DFT results

* second transition state in the aqueous cleavage of the Si-Si bond of SiH(OSiH3)2-SiH3 (a cluster model of silicon's native oxide) by OH⁻, 3 further explicit waters, etchant at 1 mol/L, associative path; at this point: Si-Si breaks: B3LYP-D4/C-PCM distance between the central Si and the leaving Si 2.947 angstrom, imaginary frequency magnitude 106 1/cm
* first transition state in the aqueous cleavage of the Si-Si bond of Si(OSiH3)3-SiH3 (a cluster model of silicon under its native oxide) by HF2⁻, 3 further explicit waters, etchant at 1 mol/L, associative path; at this point: Si-F forms: B3LYP-D4/C-PCM distance between the central Si and the leaving Si 2.325 angstrom, imaginary frequency magnitude 80 1/cm, d(Si–F) of the forming bond 2.194 angstrom, attack angle relative to the bond to the leaving group 76 degrees
* transition state in the aqueous cleavage of the Si-Si bond of Si(SiH3)(OH)2-SiH3 (a cluster model of silicon) by H3PO4, 3 further explicit waters, etchant at 1 mol/L, direct path with no adduct; at this point: Si-O forms, Si-Si breaks and 3 H transfers: B3LYP-D4/C-PCM distance between the central Si and the leaving Si 3.463 angstrom, imaginary frequency magnitude 42 1/cm, d(Si–O) of the forming bond 1.670 angstrom, attack angle relative to the bond to the leaving group 172 degrees
* third transition state in the aqueous cleavage of the Si-Si bond of SiHF-Si on an edge of a ten-atom cage cut from silicon and capped with H, as on a (100) face (a cluster model of silicon) by water, 3 further explicit waters, in pure water, associative path; at this point: 2 H transfers: B3LYP-D4/C-PCM distance between the central Si and the leaving Si 4.198 angstrom, imaginary frequency magnitude 914 1/cm
* the second transition state in the aqueous oxidation of the Si-Si bond of Si(SiH3)(OH)F-SiH3 (a cluster model of silicon) by H2O2, 3 further explicit waters, etchant at 1 mol/L, multistep oxidation; at this point: Si-O forms, Si-Si breaks, O-O breaks and H transfer: B3LYP-D4/C-PCM distance between the central Si and the leaving Si 2.447 angstrom, imaginary frequency magnitude 496 1/cm
* second transition state in the aqueous cleavage of the Si-Si bond of SiF3-Si(SiH3)3 (a cluster model of silicon) by water, 3 further explicit waters, in pure water, associative path; at this point: Si-Si breaks: B3LYP-D4/C-PCM distance between the central Si and the leaving Si 3.131 angstrom, imaginary frequency magnitude 79 1/cm
* third transition state in the aqueous cleavage of the Si-Si bond of SiH(OH)-SiH2 in the ring SiH(OH)(SiH2)3 (a cluster model of amorphous silicon) by OH⁻, 3 further explicit waters, etchant at 1 mol/L, associative path; at this point: 2 H transfers: B3LYP-D4/C-PCM distance between the central Si and the leaving Si 4.762 angstrom, imaginary frequency magnitude 1426 1/cm
* the third transition state in the aqueous cleavage of the Si-Si bond of SiH(OSiH3)2-SiH3 (a cluster model of silicon's native oxide) by HF, 3 further explicit waters, etchant at 1 mol/L, associative path; at this point: 2 H transfers: B3LYP-D4/C-PCM distance between the central Si and the leaving Si 4.071 angstrom, imaginary frequency magnitude 263 1/cm
* intermediate in the aqueous cleavage of the Si-Si bond of SiH3-SiH3 (a cluster model of silicon) by water (helped by F⁻), 3 further explicit waters, etchant at 1 mol/L, direct path with no adduct; at this point: with the bond broken and a new group on the center: B3LYP-D4/C-PCM distance between the central Si and the leaving Si 4.212 angstrom, new Si–O bond length 1.657 angstrom, angle θ between the newly formed bond and the bond to the leaving group (LG) 44 degrees
* second transition state in the aqueous cleavage of the Si-Si bond of Si(OH)F-Si on an edge of a ten-atom cage cut from silicon and capped with H, as on a (100) face (a cluster model of silicon) by HF, 3 further explicit waters, etchant at 1 mol/L, associative path; at this point: Si-Si breaks: B3LYP-D4/C-PCM distance between the central Si and the leaving Si 3.397 angstrom, imaginary frequency magnitude 76 1/cm
* the second transition state in the aqueous oxidation of the Si-Si bond of Si(OH)3-SiH3 (a cluster model of silicon) by H2O2, 2 further explicit waters, etchant at 1 mol/L, multistep oxidation; at this point: H transfer: B3LYP-D4/C-PCM distance between the central Si and the leaving Si 2.370 angstrom, imaginary frequency magnitude 496 1/cm
* third transition state in the aqueous cleavage of the Si-Si bond of SiH(OSiH3)2-SiH3 (a cluster model of silicon's native oxide) by F⁻, 3 further explicit waters, etchant at 1 mol/L, associative path; at this point: Si-O forms: B3LYP-D4/C-PCM distance between the central Si and the leaving Si 4.499 angstrom, imaginary frequency magnitude 67 1/cm, d(Si–O) of the forming bond 2.214 angstrom, attack angle relative to the bond to the leaving group 47 degrees
* intermediate in the aqueous oxidation of the Si-Si bond of SiH(OH)2-SiH3 (a cluster model of silicon) by HO2⁻, 3 further explicit waters, etchant at 1 mol/L, multistep oxidation; at this point: adduct: B3LYP-D4/C-PCM distance between the central Si and the leaving Si 2.379 angstrom
* the second transition state in the aqueous cleavage of the Si-Si bond of SiH2(OH)-SiH3 (a cluster model of silicon) by water, 3 further explicit waters, in pure water, direct path with no adduct; at this point: 2 H transfers: B3LYP-D4/C-PCM distance between the central Si and the leaving Si 4.149 angstrom, imaginary frequency magnitude 362 1/cm
* first intermediate in the aqueous cleavage of the Si-Si bond of Si(OSiH3)3-SiH3 (a cluster model of silicon under its native oxide) by HF, 3 further explicit waters, etchant at 1 mol/L, associative path; at this point: adduct: B3LYP-D4/C-PCM distance between the central Si and the leaving Si 2.345 angstrom, new Si–F bond length 1.754 angstrom, angle θ between the newly formed bond and the bond to the leaving group (LG) 92 degrees
* third intermediate in the aqueous cleavage of the Si-Si bond of Si(SiH3)(OH)2-SiH3 (a cluster model of silicon) by water (helped by ethylenediamine), 3 further explicit waters, etchant at 1 mol/L, associative path; at this point: with the bond broken and a new group on the center: B3LYP-D4/C-PCM distance between the central Si and the leaving Si 4.122 angstrom